First-principles data

With HSE06, we obtain for CoCaNa2O4 (I-4) a theoretical VBM–CBM gap of 2.9 eV.
With r2SCAN, we obtain for Sn4Au3CuCa2 (P-4m2) a theoretical VBM–CBM gap of 0.0 eV.
With HSE06, we obtain for CuLaSi (I4_1md) a theoretical VBM–CBM gap of 0.0 eV.
With HSE06, we obtain for Fe2TlRbI8 (C2/m) a theoretical VBM–CBM gap of 2.2 eV.
Calculations on Mg4Te3Se (P-4m2) with GW (G0W0 from r²SCAN) yield a theoretical VBM–CBM gap of 3.9 eV.
With r²SCAN+rVV10, we obtain for CuBiSrTe3 (P2_1/m) a theoretical VBM–CBM gap of 0.8 eV.
With r²SCAN+U, we obtain for TlMgUBr6 (P-31c) a theoretical VBM–CBM gap of 2.4 eV.
Calculations on FrNiNbO2F4 (C2) with HSE06 yield a theoretical VBM–CBM gap of 4.6 eV.
With r2SCAN, we obtain for Al3Au5Y2 (Cmc2_1) a theoretical VBM–CBM gap of 0.0 eV.
Calculations on MnSr4N4 (P-1) with HSE06 yield a theoretical VBM–CBM gap of 0.7 eV.
With HSE06, we obtain for NaNd(SO4)2·H2O (P3121) (remark: 4f levels left out) a theoretical VBM–CBM gap of 7.8 eV.
With HSE06, we obtain for Tl2GeO3 (Cmc21) a theoretical VBM–CBM gap of 3.3 eV.